Computed values

| formula | system | functional | remark | ¹¹⁵In C_Q [MHz] |
|---|---|---|---|---|
| a-InGaZnO₄ (low density, 5.24 g/cc) | In atom (bonded to 5 O; 2.64 Å from the defect) at interstitial H (charge +1; as a hydroxyl; nearest metals In at 2.6 Å, Zn at 2.7 Å, Zn at 2.7 Å, Zn at 2.7 Å and Ga at 3.3 Å) | HSE06 on r2SCAN geometries | such values missed their lab check, which had only other elements; a learned potential made the glass | 223 |